HSE06//r2SCAN+rVV10 run on GaN(0001) with every outermost Ga singly capped (OH:H₂O = 3:1), following OH → F ligand exchange at 1.0 nm⁻², reaction OH(surface) + HF(g) → F(surface) + H2O(g), 1.05 nm² surface cell (remark: not checked against measurements; the polar slab has an unscreened field; the starting surface has a lower form) finished: mean reaction energy between zero coverage and this coverage = -0.41 eV
rev-vdW-DF2 run on Si-transfer step from adsorbed SiCH₃ to the W(110) surface, SiCH₃* → CH₃* + Si* finished: C-Si separation at the saddle point for the dissociating bond = 2.31 Å, transition-state imaginary-mode wavenumber with immobile slab atoms, sign dropped = 164 cm^-1, net adsorbate charge at the transition state from Bader analysis = -0.44 e, ZPE(TS) − ZPE(reactant state) = -0.07 eV
GGA-PBEsol run on 3C-SiC [F-43m], Pd on C's site, charge +2 (remark: from a small supercell, whose images affect the defect strongly) finished: Pd–Si distance to the 4 nearest Si neighbors = 2.23 Å, stretching force constant between palladium and each of its 4 nearest silicon atoms = 13.3 eV/Å²
LAK on r2SCAN geometries run on amorphous In-Zn oxide (In:Zn = 5:1), In atom (bonded to 5 O; 2.85 Å from the defect) at interstitial H (charge +1; as a hydroxyl; nearest metals In at 2.5 Å, In at 2.7 Å, In at 2.8 Å, In at 2.8 Å and In at 2.9 Å) (remark: such values missed their lab check, which had only other elements; a learned potential made the glass) finished: nuclear quadrupole interaction constant C_Q(¹¹⁵In) = 251 MHz
optB88-vdW//r2SCAN+rVV10 run on bare Mo(110), reaction Mo(PhEt)2 → C16H19Mo* + H* (by C-H scission; Mo(PhEt)2 = bis(ethylbenzene)molybdenum) at a full inhibitor layer of bis(dimethylamino)dimethylsilane (bound by SiMe2(NMe2)2 → SiC6H17N2* + ½ H2; 2.0 per nm²), less one molecule per cell,, 1.54 nm² cell (remark: not checked against measurements; a spectator ligand has slipped on or left its metal) finished: activation barrier from the adsorbed state = 0.04 eV
transition-state theory on rev-vdW-DF2//r2SCAN+rVV10 (no better than guessing on published processes) run on bare W(110) versus amorphous Si3N4 with 4.3 NH2 and 4.3 NH per nm², initial uptake of Mo(CO)6 after the inhibitor CF3COOH (100 Pa; a full layer wherever it stays), precursor at 10 Pa (remark: this method missed its lab check on sticking probabilities; first steps on ideal surfaces, not a film's selectivity; one patch of a glass that a learned potential made; the limits are for a further step that takes 1 s or no time; the slab has a lower form; this approach missed its lab check on selectivity; uptake on Si3N4 may be too high; uptake on W(110) is rough) finished: lower limit of the common logarithm of the W(110)-to-Si₃N₄ uptake-rate ratio at 150 °C = 0.0, lower limit of the common logarithm of the W(110)-to-Si₃N₄ uptake-rate ratio at 250 °C = 0.4, lower limit of the common logarithm of the W(110)-to-Si₃N₄ uptake-rate ratio at 350 °C = 0.7, orders of magnitude by which uptake on W(110) is faster than on Si₃N₄ at 150 °C, upper limit = 12.3, orders of magnitude by which uptake on W(110) is faster than on Si₃N₄ at 250 °C, upper limit = 9.5, orders of magnitude by which uptake on W(110) is faster than on Si₃N₄ at 350 °C, upper limit = 7.6
HSE run on silicon-I, Crᵢ-Al_{Si}, charge +1, spin 2, about Cs symmetry, nucleus: Si with 4 Si at 2.33 to 2.36 Å, 4.86 Å from the atom with the most spin, mean of 2 alike (remark: the isotropic part lacks core polarization) finished: isotropic ²⁹Si hyperfine parameter A_iso = -5.08 MHz, anisotropic HF interaction constant b for ²⁹Si (defined by A∥ = a + 2b) = -0.31 MHz
r2SCAN + T-matrix and Boltzmann transport run on monoclinic hafnium oxide [P2₁/c], O vacancy, O site with CN = 4, charge q = 0, n_def = 1×10²⁰ cm⁻³, directional average (remark: this method missed its lab check; the host's anharmonic force constants fit less well than usual; a lower structure may have been missed; this charge state may not be the stable one) finished: relative decrease in lattice thermal conductivity κ_L at 300 K = 5.7 %, excess thermal resistivity at 300 K = 4.7 m K/kW
r²SCAN run on amorphous In2O3, O atom (bonded to 3 In; 3.82 Å from the defect) at interstitial H (charge -1; as a hydroxyl; nearest metals In at 2.6 Å, In at 2.7 Å, In at 3.0 Å, In at 3.1 Å and In at 3.2 Å) (remark: such values missed their lab check; a learned potential made the glass; it may ionize in a larger cell; metals trap two of the electrons, and in HSE06 such forms are almost never as stable as charge +1; includes a lasting rearrangement of the glass) finished: C_Q(¹⁷O) = 4.91 MHz, η (EFG) = 0.16
CCSD(T)//ωB97X-D3(BJ) run on O⁻ + AsOI⁺ ion-pair channel of gas-phase AsO₂I under electron impact (remark: not checked against measurements) finished: reaction threshold energy from thermochemistry at 0 K = 11.18 eV
r²SCAN run on In-Ga-Zn oxide (amorphous, 2:1:1 metal atomic ratio), O atom (bonded to 2 In and 1 Ga; 2.99 Å from the defect) at an O vacancy (charge +2; the missing O was bonded to 3 In and 1 Zn; nearest metals In at 2.1 Å, In at 2.4 Å, Zn at 2.5 Å, In at 2.8 Å and Zn at 3.1 Å) (remark: not checked against measurements; a learned potential made the glass; includes a lasting rearrangement of the glass; without the cell's charged background, about 0.2 eV higher per unit of positive charge; with the core hole its sign may differ) finished: O 1s XPS binding energy shift (initial-state approximation) referenced to the mean of all O sites in the defect-free film = 0.09 eV, ΔE_B(O 1s, initial state) with respect to the same site in the defect-free cell = 0.13 eV
RPBE run on Nb [Im-3m], in tension along [100], other stresses relaxed (remark: past the first instability in r2SCAN) finished: true stress σ at a tensile strain of 20% = 15.5 GPa